Simulation summary

At the DD-PBE0 on HSE06 geometries level, the Al_Hf-W_Hf associate in monoclinic HfO₂ (space group P2₁/c, no. 14) (charge -2, spin 3/2, about C1 symmetry, nucleus: Hf with 7 O at 2.02 to 2.27 Å, 3.36 Å from the atom with the most spin) (remark: hardly checked against measurements for such a metal; the isotropic part lacks core polarization) shows a ¹⁷⁷Hf isotropic hyperfine parameter a_iso of 7.46 MHz and a ¹⁷⁷Hf anisotropic hyperfine parameter b (A∥ = a + 2b) of -0.25 MHz.